Calculated properties

crystal	space group	theory	lowest optical phonon at the zone centre (negative if imaginary) [cm⁻¹]
NiAg2In	P3m1	RPBE	51.25
HgCdSeTe	#160	PET-OMat-S (machine-learned potential)	27.70